Cu6GeSi in Fm-3m was studied in r2SCAN, where its ΔHf equals 0.0 eV atom⁻¹.